Computed values

At the r²SCAN+rVV10 level, an anatase TiO₂ supercell of 16 formula units with 1 Lu and 1 Ta substituting for Ti (most stable configuration found, stress-free, Pm symmetry) (remark: not checked against measurements) shows a mean bond length of Ti of 1.949 Å, an effective coordination number of Ti of 5.9, a mean bond length of Lu of 2.107 Å, an effective coordination number of Lu of 5.8, a mean bond length of Ta of 1.961 Å and an effective coordination number of Ta of 5.8. According to r²SCAN+rVV10, anatase TiO2 with 1 Dy for Ti and 1 Ta for Ti in 16 formula units (lowest arrangement found, stress-free, space group P1) (remark: not checked against measurements) has a mean bond length of Ti of 1.946 Å, a shortest bond of Ti of 1.806 Å, an effective coordination number of Ti of 5.8, a largest displacement of Ti from its ideal site of 0.17 Å, a mean bond length of Dy of 2.164 Å and a shortest bond of Dy of 2.122 Å. According to r²SCAN+rVV10, α-PbO2-type TiO2 with 4 V for Ti and 1 Ti vacancy in 16 formula units (lowest arrangement found, stress-free, space group C2) (remark: not checked against measurements; the α-PbO2-type cell's phonons weren't tested) has a mean bond length of Ti of 1.934 Å, an effective coordination number of Ti of 5.4, a mean bond length of V of 1.767 Å and an effective coordination number of V of 4. At the r²SCAN+rVV10 level, anatase TiO2 with 1 Er for Ti and 1 interstitial H in 16 formula units (lowest arrangement found, stress-free, space group Pm) (remark: not checked against measurements) shows a mean bond length of Ti of 1.945 Å, an effective coordination number of Ti of 5.8, a mean bond length of Er of 2.157 Å, an effective coordination number of Er of 5.9, a mean bond length of H of 0.973 Å and an effective coordination number of H of 1.